First-principles data

At the revPBE+D3(BJ) level, Sb_Se in Ga2TeSe (P6_3mc) (1/8 substitution) (remark: doubtful: the moment doesn't fit the electron count, so bands are partly filled on this k-mesh) shows a calculated gap between filled and empty levels of 0.000 eV. According to PBE0@PBE, S_Br in indium oxide bromide (Pmmn) (12.5% S doping) has a calculated gap between filled and empty levels of 2.369 eV, a net spin moment of the cell of 1 μB and a largest spin moment on one atom of 0.453 μB. According to LDA, Re substituting for Mo (next to 6 S) in Mo2S3Te (P3m1) (1 in 8) has a calculated gap between filled and empty levels of 0.000 eV. According to PBE+D3(BJ), neutral V_W (site 2 of 2) in W2Mo2Se7Te (P3m1) (36-atom supercell) has a calculated gap between filled and empty levels of 0.000 eV. At the PBE level, N substituting for Ge in diamond-cubic Ge (Fd-3m) (3.12% N) shows a calculated gap between filled and empty levels of 0.000 eV. According to PBEsol, Cl substituting for O in Al6O (R-3m) (25% Cl) has a calculated gap between filled and empty levels of 0.000 eV. According to PBE0, Ag substituting for Be (site 1 of 3) in Be₃ZnTe₄ (#160) (substituted fraction x = 1/12) has a calculated gap between filled and empty levels of 0.000 eV. At the PBEsol level, Sb_Si in SiGe (P-3m1) (1/18 substitution) shows a calculated gap between filled and empty levels of 0.000 eV. At the PBEsol+D3(BJ) level, Bi substituting for Te in In4TeSe2S (P3m1) (1 in 4) (remark: doubtful: the moment doesn't fit the electron count, so bands are partly filled on this k-mesh) shows a calculated gap between filled and empty levels of 0.000 eV. At the PBE+D3 level, neutral V_O in ilmenite cadmium metastannate (30-atom supercell) shows a calculated gap between filled and empty levels of 0.027 eV. At the PBE level, Cd_Ga in cubic gallium(III) antimonide (1/27 substitution) shows a calculated gap between filled and empty levels of 0.000 eV. At the revTPSS level, neutral V_P (site 4 of 4) in Al6P4AsSb (Cm) (36-atom supercell) shows a calculated gap between filled and empty levels of 0.000 eV. At the r2SCANh level, neutral Ge_i in GeSi4 (Cm) (30-atom supercell) (remark: doubtful: the run may have ended in a false, metastable or unconverged electronic or spin state) shows a calculated gap between filled and empty levels of 0.000 eV. At the GFN1-xTB (tight binding) level, Sb substituting for Ge (site 3 of 5) in Ge7Si (C2/m) (3.57% Sb) shows a calculated gap between filled and empty levels of 0.000 eV. According to PBEsol, chalcopyrite cadmium tin diarsenide has a calculated gap between filled and empty levels of 0.040 eV. According to HSEsol, a neutral S-on-W antisite in a sheet of WS2 (36-atom cell) has a calculated gap between filled and empty levels of 0.871 eV. According to LDA, In2Al3Sb2As3 (Cm) has a calculated gap between filled and empty levels of 0.000 eV. According to HSE06, Sn_As (site 5 of 5) in Ga3Al3PAs5 (P3m1) (20% Sn doping) has a calculated gap between filled and empty levels of 0.000 eV. At the HSE06 level, neutral V_Se (site 3 of 3) in In2Ga2SSe3 (P3m1) (32-atom supercell) shows a calculated gap between filled and empty levels of 0.501 eV. According to HSEsol, Y6Sc6In3Si2N13 (Cm) (dopants on nearby sites) has a calculated gap between filled and empty levels of 0.471 eV. At the PBE level, Zn_Hg (site 2 of 3) in CdHg2Te3 (P2) (1/8 substitution) shows a calculated gap between filled and empty levels of 0.000 eV. According to PBE, Ga_Cd in RbYCdN2 (Pmm2) (1/6 substitution) has a calculated gap between filled and empty levels of 0.000 eV. At the vdW-DF-cx level, Sn5Ge2Si5 (Pmm2) shows a calculated gap between filled and empty levels of 0.000 eV. According to PBEsol, In_Zn (site 2 of 2) in Cd2Zn3O5 (I-4m2) (16.7% In doping) has a calculated gap between filled and empty levels of 0.000 eV.